We ran r²SCAN on Al2GaC (#166) and found that its formation energy is -0.05 eV/atom.
We ran r2SCAN+U on V3Ir2CrO12 (#35) and found that its average volume per atom is 10.1 A^3/atom.
We ran r²SCAN on manganese germanium nitride (MnGeN2) (#33) and found that its shear modulus μ is 76 GPa and its Young modulus is 198 GPa.
When Nb4Ta6O7 (#123) is calculated with r²SCAN, the average volume per atom is 13.3 A^3/atom.
We ran r2SCAN's bands fitted to HSE06's (with spin-orbit coupling) on silicon telluride (Si2Te3) (#12) (temperature: 900, bands: hse06, carriers: electrons, doping: 19) and found that its HSE06+SOC band gap of the bands used is 2.40 eV.
Experimentally, NaTe (phase not stated) has a formation enthalpy of -173.3 kJ/mol. We ran r2SCAN+rVV10 on sodium ditelluride (Na2Te2) (#194) and found that its formation energy is -0.83 eV/atom.
When Zn3Mg (#221) is calculated with GGA-PBEsol, the theoretical energy band gap is 0.00 eV.
When a (10-17)-oriented surface of SiS2F12 (#166) is calculated with r2SCAN+rVV10 (remark: perhaps lowered by a distortion), the γ_surf is 0.11 J/m2.
Experiment gives Ni2Si (Pnma) a band gap of 0 eV (metallic, no gap). We ran r²SCAN on theta-dinickel silicide (#194) and found that its theoretical energy band gap is 0.00 eV.
When Sc6Zr2HC6O (Fm-3m) (spin-orbit: if heavy) is calculated with isotropic Eliashberg theory in r2SCAN, the r2SCAN superconducting transition temperature from isotropic Eliashberg theory including any spin-orbit correction is 0.0 K.
We ran r²SCAN on Bi3YO6 (#206) and found that its average volume per atom is 16.5 A^3/atom.
Experimentally, TiO2 (rutile, P42/mnm) has a bulk modulus of 224 GPa. When titanium dioxide (TiO2) (#12) is calculated with r²SCAN, the bulk elastic modulus is 115 GPa.
We ran r²SCAN on the (010) surface of Mg2NiZnGeSi (Pmm2) (no spin) and found that its γ_surf is 1.03 J/m2.
We ran r²SCAN on the (211) surface of RaAu (Pnma) and found that its γ_surf is 0.45 J/m2.
When nickel(III) oxide (Ni2O3) (#12) (temperature: 300) is calculated with Boltzmann equation in r2SCAN+U, the mean phonon Γ/ω (r2SCAN+U, 300 K) is 0.8 % and the κC/(κP + κC) at T = 300 K (r2SCAN+U phonon BTE) is 0.80 %.
When Mn6HoGe6 (#191) is calculated with r²SCAN (remark: 4f moments left out), the magnetic moment per atom is 0.00 μB per atom.
When chalcopyrite InGaP2 (I-42d) (temperature: 300) is calculated with r2SCAN+rVV10, the r2SCAN-BTE phonon thermal conductivity at 300 K, maximised over all directions is 42.49 W/(m K), the direction-averaged phonon thermal conductivity of the isotopically pure crystal at 300 K from the Boltzmann transport equation with r2SCAN is 41.82 W/(m K), the 4ph scattering rate Γ_4ph normalised by the total rate for heat-carrying modes at 300 K (BTE with r2SCAN force constants) is 18.2 %, the phonon mean-free-path at a normalised accumulated thermal conductivity of 0.5 at 300 K (Peierls–Boltzmann equation, r²SCAN) is 506.5 nm, the lattice thermal conductivity along the a axis at 300 K from the Boltzmann transport equation with r2SCAN is 42.49 W/(m K) and the κL along b at 300 K (r2SCAN, phonon BTE) is 42.49 W/(m K).
When Ga2AgP5 (#121) is calculated with HSE06+D3, the average volume per atom is 19.1 A^3/atom.
We ran r²SCAN on Mg3Pb2Ca2Tl2Ge4S16 (#122) (temperature: 300) and found that its r2SCAN-BTE phonon thermal conductivity at 300 K, maximised over all directions is 0.45 W/(m K), its direction-averaged phonon thermal conductivity of the isotopically pure crystal at 300 K from the Boltzmann transport equation with r2SCAN is 0.42 W/(m K), its 4ph scattering rate Γ_4ph normalised by the total rate for heat-carrying modes at 300 K (BTE with r2SCAN force constants) is 16.7 %, its phonon mean-free-path at a normalised accumulated thermal conductivity of 0.5 at 300 K (Peierls–Boltzmann equation, r²SCAN) is 11.2 nm, its lattice thermal conductivity along the a axis at 300 K from the Boltzmann transport equation with r2SCAN is 0.41 W/(m K) and its κL along b at 300 K (r2SCAN, phonon BTE) is 0.41 W/(m K).
Experimentally, TaC (Fm-3m) has a work function of 3.93 eV (298 K). We ran r²SCAN on the (10-12) surface of TaC (P63/mmc) and found that its work function φ is 4.33 eV.
When Y2SnSe2 (P4/nmm) is calculated with rev-vdW-DF2, the formation energy is -1.54 eV/atom.
When a (01-13)-oriented surface of InAgTl2Sb2Te2Se4 (#164) is calculated with r²SCAN, the γ_surf is 0.23 J/m2.
When Co4Mn2GeSi (#123) is calculated with r²SCAN, the formation energy is -0.38 eV/atom.
We ran r2SCAN+rVV10 with independent particles and HSE06's gap, at long wavelengths on W7Sn4S14Cl8 (#143) and found that its zero-frequency birefringence at the independent-particle level is 0.480 and its n(0) (IPA) is 2.71.